Calculated properties

Ba3PaPu2O9 (space group C2/m) was studied in r²SCAN+U, where its formation enthalpy equals -3.49 eV atom⁻¹.
Sr2Pt3AuSi4 (space group P-4m2) was studied in r2SCAN, where its C11 equals 195 GPa, its C12 equals 66.8 GPa, its C13 equals 97.5 GPa, its C33 equals 189 GPa, its C44 equals 61.5 GPa and its C66 equals 27.7 GPa.